r²SCAN gives paired Al-on-Ta and Ta-on-Al antisites in AlTaO$_{4}$ (space group No. 60) (charge: 0) an energy to exchange two nearby atoms of 2.09 eV. r²SCAN gives a (1 0 0)-oriented KBrO$_{4}$ surface (space group No. 62) (terminated by O (out of 3 O) over Br, 2 O (out of 3 O), K, O, O, K and 3 O) an outer atoms move out from slab middle (O) of 0.04 Å. r²SCAN with HSE06 band edges gives Si vacancy in MgCdSi2As4 (space group I-4) (site 2d at 0 0.5 0.75, in the growth that favours it most) (remark: further charges may be stable) a formation energy with Fermi level at valence band top (charge +3) of 1.92 eV, a formation energy with Fermi level at valence band top (charge +2) of 1.18 eV, a formation energy with Fermi level at valence band top (charge +1) of 1.70 eV, a formation energy with Fermi level at valence band top (charge 0) of 2.23 eV, a formation energy with Fermi level at valence band top (charge -1) of 3.65 eV and a formation energy with Fermi level at valence band top (charge -2) of 4.93 eV. r²SCAN with HSE06 band edges gives Mg on Li's site in Cs3LiTi7O16 (space group P1) (in the growth that favours it most) (remark: further charges may be stable) a formation energy with Fermi level at valence band top (charge +1) of -4.60 eV.